DFT-r2SCAN predicts that the sodium strontium plutonium oxide NaSr2PuO6 in P2_1/c (remark: without LO-TO splitting) has a highest Γ-point phonon frequency of 705 cm-1.

DFT-r2SCAN predicts that Pb2O(SO4) in C2/m has a calculated smallest direct gap of 3.71 eV and a calculated electronic band gap Eg with SOC included of 3.45 eV.

r²SCAN + spin-orbit coupling gives holes in Ag3SiP7 in P21/m (remark: The undoped crystal's own electrons and holes change the coefficient by 10 μV/K or more up to 10¹⁸ per cm³ at 600 K and up to 10¹⁹ at 900 K, and the second set's often at heavier doping and lower temperature too. Those values hang on the gap, and on giving electrons and holes the same relaxation time. r2SCAN usually makes a gap too narrow. HSE06 gives these bands a gap of 0.96 eV) a thermoelectric power (TEP) at 600 K with doping of 1e+18 per cubic centimetre of 493 μV K⁻¹, a thermoelectric power (TEP) at 600 K with doping of 1e+19 per cubic centimetre of 398 μV K⁻¹, a thermoelectric power (TEP) at 600 K with doping of 1e+20 per cubic centimetre of 210 μV K⁻¹ and a thermoelectric power (TEP) at 600 K with doping of 1e+21 per cubic centimetre of 75 μV K⁻¹.

r²SCAN+rVV10 and r²SCAN predicts that the strontium magnesium bismuth antimonide Sr2MgBiSb in Cmc2_1 has a maximum squared thickness-shear coupling factor of 8.5 %, a maximum e31,f of 0.68 C/m² and a maximum piezoelectric energy-harvesting figure of merit (FOM) of 3.3 GPa.